DFT results

According to r²SCAN, Cr2MnSnN [P4/mmm, #123] has an ε′(633 nm) of -0.17 and an ε″(633 nm) of 18.
At the r²SCAN level, CaYIrGa [Amm2] shows an unscreened Drude ħω_p of 3.54 eV, a smallest principal value of unscreened ħω_p of 3.37 eV, a lowest plasmon frequency of 8.19 eV, a −ε1/ε2 at 633 nm of 0.27, a solar absorptance at zero transmittance of 41 % and a luminous transmittance of a 10 nm thick film of 27 %.
At the r²SCAN level, Au7In3 [P-3c1, #165] shows an Au–Au nearest-neighbor distance of 2.79 Å and a minimum gold–indium bond distance d_min of 2.83 Å.
According to HSE06, LaCeOs2As2O2 [P4mm, #99] has a maximum magnitude of the atomic-sphere moment μ(Ce) of 0.92 Bohr magnetons.